DFT results

LaAuZn2Ge [Fmm2]
functional: r2SCAN meta-GGA
density of states within about 0.4 eV of the Fermi level: 0.366 states/eV per atom

Nb5VCN5 [P3m1]
functional: r²SCAN-L
density of states within about 0.4 eV of the Fermi level: 0.321 states/eV per atom

LaInGaAl2 [Cmcm]
functional: rev-vdW-DF2
density of states within about 0.4 eV of the Fermi level: 0.474 states/eV per atom

Y4HfZr3Sb4 [C2/m]
functional: r²SCAN+rVV10
density of states within about 0.4 eV of the Fermi level: 0.882 states/eV per atom
energy of mixing from YZrSb and YHfSb in the I4/mmm structure: 0.086 meV/atom

W2CoIrNi2Si6 [Fmm2]
functional: HISS
density of states within about 0.4 eV of the Fermi level: 0.336 states/eV per atom
energy of mixing from WCoNiSi3 and WIrNiSi3 in the Pmm2 structure: 0.805 meV/atom

BaZn [R-3m]
functional: HSE06 hybrid DFT
density of states within about 0.4 eV of the Fermi level: 0.827 states/eV per atom

Ga2AlBi3 [Pmm2]
functional: r²SCAN+rVV10
density of states within about 0.4 eV of the Fermi level: 0.073 states/eV per atom

InGaAlBSb4 [Pm]
functional: WC
density of states within about 0.4 eV of the Fermi level: 0.091 states/eV per atom

La3CuGa2 [P4/mmm]
functional: r2SCAN meta-GGA
density of states within about 0.4 eV of the Fermi level: 0.787 states/eV per atom
highest zone-centre vibration of the computed cell: 147.5 cm⁻¹

Pd (palladium) [Cmcm]
functional: r2SCAN meta-GGA
density of states within about 0.4 eV of the Fermi level: 1.782 states/eV per atom

Sc4BiSb3S4 [I4mm]
functional: DFT (PBEsol)
density of states within about 0.4 eV of the Fermi level: 0.414 states/eV per atom
shear modulus (Hill average): 39.13 GPa
Young's modulus (Hill average): 97.42 GPa
elastic constant C11: 155.7 GPa
elastic constant C12: 44.38 GPa
elastic constant C13: 19.60 GPa

Zn2Al [Cmcm]
functional: r2SCAN meta-GGA
density of states within about 0.4 eV of the Fermi level: 0.252 states/eV per atom
highest zone-centre vibration of the computed cell: 343.7 cm⁻¹

1T-niobium disulfide
functional: HSE06+D3(BJ)
density of states within about 0.4 eV of the Fermi level: 0.400 states/eV per atom
highest zone-centre vibration of the computed cell: 441.5 cm⁻¹

AgCuSn [Pmc2_1]
functional: r²SCAN+D3(BJ)
density of states within about 0.4 eV of the Fermi level: 0.315 states/eV per atom

NbPd2Pt [I4/mmm]
functional: BEEF-vdW
density of states within about 0.4 eV of the Fermi level: 0.555 states/eV per atom
energy of mixing from NbPd3 and NbPt3 in the I4/mmm structure: -13.37 meV/atom

BaPbIn2N2 [Imma]
functional: HSE06 hybrid DFT
density of states within about 0.4 eV of the Fermi level: 0.193 states/eV per atom

Cd2TeO [P-4m2]
functional: HSE06 hybrid DFT
density of states within about 0.4 eV of the Fermi level: 0.177 states/eV per atom

La3Y3Bi3Te2Se [Cm], under 1 GPa pressure
functional: r²SCAN+SOC
density of states within about 0.4 eV of the Fermi level: 0.464 states/eV per atom

SrRhCoAs2 [I-4m2]
functional: SOGGA
density of states within about 0.4 eV of the Fermi level: 0.750 states/eV per atom

NiPd3In8 [Pm-3m]
functional: HSE06 hybrid DFT
remark: doubtful
density of states within about 0.4 eV of the Fermi level: 0.300 states/eV per atom

L10 MnNi
functional: optB88-vdW
density of states within about 0.4 eV of the Fermi level: 1.003 states/eV per atom
largest spin moment on one atom: 3.117 μB

Ta2ZrN3 [P-62c]
functional: r²SCAN-L
density of states within about 0.4 eV of the Fermi level: 0.253 states/eV per atom

BaY3Al8 [P3m1]
functional: r2SCAN meta-GGA
density of states within about 0.4 eV of the Fermi level: 0.506 states/eV per atom

FeBe3 [P4/mmm], uniaxial strain ε = +1.6% along [110]
functional: rev-vdW-DF2
remark: not the ground state
density of states within about 0.4 eV of the Fermi level: 0.553 states/eV per atom
largest spin moment on one atom: 1.058 μB
energy relative to the unstrained cell: 1.730 meV/atom
uniaxial stress, positive in tension: 3.626 GPa

CuAuIn4 [P4/mmm]
functional: r2SCAN meta-GGA
density of states within about 0.4 eV of the Fermi level: 0.298 states/eV per atom
highest zone-centre vibration of the computed cell: 161.7 cm⁻¹

V2Cu3Pd3 [C222]
functional: HSE06 hybrid DFT
remark: not the ground state
density of states within about 0.4 eV of the Fermi level: 0.301 states/eV per atom
spin polarisation near the Fermi level: 20.26 %
largest spin moment on one atom: 2.433 μB

Mg3Cu6Al2Ga [C2/m]
functional: DFT (PBEsol)
density of states within about 0.4 eV of the Fermi level: 0.253 states/eV per atom
shear modulus (Hill average): 44.82 GPa
Young's modulus (Hill average): 117.0 GPa
highest zone-centre vibration of the computed cell: 327.9 cm⁻¹
energy of mixing from MgCu2Ga and MgCu2Al in the P4/mmm structure: 4.823 meV/atom
Poisson's ratio (Hill average): 0.305

HfZr2TiN2 [Amm2]
functional: HSE06 hybrid DFT
density of states within about 0.4 eV of the Fermi level: 0.361 states/eV per atom

SrP [C2/m]
functional: SOGGA
density of states within about 0.4 eV of the Fermi level: 0.644 states/eV per atom

Ti2BiAs3 [Fmm2]
functional: DFT (PBEsol)
density of states within about 0.4 eV of the Fermi level: 0.334 states/eV per atom
highest zone-centre vibration of the computed cell: 325.5 cm⁻¹

WSTe [F-43m]
functional: DFT-LDA
density of states within about 0.4 eV of the Fermi level: 0.662 states/eV per atom

B3P2Bi [P3m1]
functional: DFT (PBEsol)
density of states within about 0.4 eV of the Fermi level: 0.098 states/eV per atom
shear modulus (Hill average): 92.77 GPa
Young's modulus (Hill average): 224.2 GPa
elastic constant C11: 255.9 GPa
elastic constant C12: 70.29 GPa
elastic constant C13: 48.35 GPa